Computed values

Task: estimate the r²SCAN result for an O atom (bonded to 2 Ga and 1 Zn; 3.30 Å from the defect) at an O vacancy (charge +2; the missing O was bonded to 3 Ga; nearest metals Ga at 2.0 Å, Ga at 2.2 Å, Ga at 2.2 Å, Ga at 3.1 Å and Ga at 3.6 Å) in amorphous Ga-Zn oxide (Ga:Zn = 5:1) (remark: not checked against measurements; a learned potential made the glass; without the cell's charged background, about 0.2 eV higher per unit of positive charge; with the core hole its sign may differ).
Answer: initial-state O 1s core-level binding energy shift relative to the O average in the defect-free film -0.28 eV and O 1s BE shift (initial state only, same atom, defective minus pristine) 0.25 eV

Task: estimate the r²SCAN result for an O atom (bonded to 2 In, 1 Ga and 1 Zn; 3.08 Å from the defect) at interstitial H (charge -1; as a hydroxyl; nearest metals In at 2.3 Å, Zn at 2.3 Å, Zn at 2.6 Å, In at 2.7 Å and In at 2.8 Å) in amorphous 3:1:1 indium-gallium-zinc oxide (remark: not checked against measurements; a learned potential made the glass; it may ionize in a larger cell; metals trap two of the electrons, and in HSE06 such forms are almost never as stable as charge +1; without the cell's charged background, about 0.2 eV higher per unit of positive charge; with the core hole its sign may differ).
Answer: initial-state O 1s core-level binding energy shift relative to the O average in the defect-free film 0.19 eV and O 1s BE shift (initial state only, same atom, defective minus pristine) -0.21 eV

Q: What does r²SCAN give for an O atom (bonded to 2 In and 1 Ga; 2.87 Å from the defect) at an O vacancy holding two H (charge 0; as two H on metals; the missing O was bonded to 2 In, 1 Ga and 1 Zn; nearest metals Zn at 1.7 Å, Ga at 2.0 Å, In at 2.8 Å, In at 2.8 Å and In at 3.2 Å) in amorphous In-Ga-Zn oxide (In:Ga:Zn = 3:2:1) (remark: not checked against measurements; a learned potential made the glass; includes a lasting rearrangement of the glass; with the core hole its sign may differ)?
A: The initial-state O 1s core-level binding energy shift relative to the O average in the defect-free film is -0.07 eV and the O 1s BE shift (initial state only, same atom, defective minus pristine) is 0.01 eV.

Q: What does r²SCAN give for an O atom (bonded to 2 Ga and 1 Zn; 3.33 Å from the defect) at an O vacancy (charge 0; the missing O was bonded to 2 Ga and 1 Zn; nearest metals Ga at 1.5 Å, Zn at 1.8 Å, In at 2.5 Å, Ga at 3.0 Å and Zn at 3.2 Å) in amorphous 2:3:1 indium-gallium-zinc oxide (remark: not checked against measurements; a learned potential made the glass; with the core hole its sign may differ)?
A: The initial-state O 1s core-level binding energy shift relative to the O average in the defect-free film is 0.24 eV and the O 1s BE shift (initial state only, same atom, defective minus pristine) is 0.39 eV.

Q: What does r²SCAN give for an O atom (bonded to 4 In; 3.76 Å from the defect) at interstitial H (charge +1; as a hydroxyl; nearest metals In at 2.4 Å, In at 2.7 Å, In at 2.7 Å, In at 2.8 Å and In at 2.8 Å) in a-In$_2$O$_3$ (remark: not checked against measurements; a learned potential made the glass; without the cell's charged background, about 0.2 eV higher per unit of positive charge; with the core hole its sign may differ)?
A: The initial-state O 1s core-level binding energy shift relative to the O average in the defect-free film is 0.07 eV and the O 1s BE shift (initial state only, same atom, defective minus pristine) is 0.13 eV.

Q: What does r²SCAN give for an O atom (bonded to 3 In and 1 Zn; 3.24 Å from the defect) at an O vacancy (charge +2; the missing O was bonded to 2 In and 1 Zn; nearest metals Zn at 2.3 Å, In at 2.3 Å, In at 2.5 Å, Zn at 3.0 Å and Zn at 3.1 Å) in indium zinc oxide (amorphous, 5 In per 1 Zn) (remark: not checked against measurements; a learned potential made the glass; without the cell's charged background, about 0.2 eV higher per unit of positive charge; with the core hole its sign may differ)?
A: The initial-state O 1s core-level binding energy shift relative to the O average in the defect-free film is 0.00 eV and the O 1s BE shift (initial state only, same atom, defective minus pristine) is 0.27 eV.

Q: What does r²SCAN give for an O atom (bonded to 3 In and 1 Zn; to 3 In without the defect; 3.10 Å from the defect) at interstitial H (charge -1; as a hydroxyl; nearest metals Zn at 2.5 Å, Zn at 2.6 Å, In at 2.8 Å, Ga at 3.0 Å and In at 3.2 Å) in amorphous In-Ga-Zn oxide (In:Ga:Zn = 2:1:3) (remark: not checked against measurements; a learned potential made the glass; it may ionize in a larger cell; metals trap two of the electrons, and in HSE06 such forms are almost never as stable as charge +1; includes a lasting rearrangement of the glass; without the cell's charged background, about 0.2 eV higher per unit of positive charge; with the core hole its sign may differ)?
A: The initial-state O 1s core-level binding energy shift relative to the O average in the defect-free film is -0.20 eV and the O 1s BE shift (initial state only, same atom, defective minus pristine) is 0.12 eV.

Task: estimate the r²SCAN result for an O atom (bonded to 2 In, 1 Ga and 1 Zn; 3.96 Å from the defect) at an O vacancy holding one H (charge -1; as H on metal; the missing O was bonded to 1 In and 2 Zn; nearest metals Zn at 1.6 Å, Zn at 1.8 Å, In at 1.8 Å, In at 2.8 Å and Zn at 2.8 Å) in amorphous 1:1:4 indium-gallium-zinc oxide (remark: not checked against measurements; a learned potential made the glass; metals trap two of the electrons, and in HSE06 such forms are almost never as stable as charge +1; without the cell's charged background, about 0.2 eV higher per unit of positive charge; with the core hole its sign may differ).
Answer: initial-state O 1s core-level binding energy shift relative to the O average in the defect-free film -0.09 eV and O 1s BE shift (initial state only, same atom, defective minus pristine) -0.10 eV

Q: What does r²SCAN give for an O atom (bonded to 2 In and 1 Zn; 3.56 Å from the defect) at interstitial H (charge +1; as a hydroxyl; nearest metals In at 2.6 Å, In at 2.7 Å, In at 2.7 Å, Zn at 2.8 Å and In at 2.9 Å) in indium zinc oxide (amorphous, 2 In per 1 Zn) (remark: not checked against measurements; a learned potential made the glass; includes a lasting rearrangement of the glass; without the cell's charged background, about 0.2 eV higher per unit of positive charge; with the core hole its sign may differ)?
A: The initial-state O 1s core-level binding energy shift relative to the O average in the defect-free film is -0.32 eV and the O 1s BE shift (initial state only, same atom, defective minus pristine) is 0.07 eV.

Q: What does r²SCAN give for an O atom (bonded to 2 In and 1 Ga; 3.77 Å from the defect) at interstitial H (charge -1; as a hydroxyl; nearest metals In at 2.5 Å, In at 2.5 Å, In at 2.5 Å, Ga at 2.9 Å and Ga at 3.1 Å) in indium gallium oxide (amorphous, 1 In per 2 Ga) (remark: not checked against measurements; a learned potential made the glass; metals trap two of the electrons, and in HSE06 such forms are almost never as stable as charge +1; includes a lasting rearrangement of the glass; without the cell's charged background, about 0.2 eV higher per unit of positive charge; with the core hole its sign may differ)?
A: The initial-state O 1s core-level binding energy shift relative to the O average in the defect-free film is -0.44 eV and the O 1s BE shift (initial state only, same atom, defective minus pristine) is -0.11 eV.

Q: What does r²SCAN give for an O atom (bonded to 3 In and 1 Ga; to 2 In and 1 Ga without the defect; 2.21 Å from the defect) at interstitial H (charge -1; as H on metal; nearest metals Ga at 1.8 Å, In at 1.9 Å, Ga at 2.5 Å, Ga at 2.9 Å and Ga at 3.1 Å) in indium gallium oxide (amorphous, 2 In per 1 Ga) (remark: not checked against measurements; a learned potential made the glass; usually not the lowest form at this charge; without the cell's charged background, about 0.2 eV higher per unit of positive charge; with the core hole its sign may differ)?
A: The initial-state O 1s core-level binding energy shift relative to the O average in the defect-free film is -0.30 eV and the O 1s BE shift (initial state only, same atom, defective minus pristine) is -0.11 eV.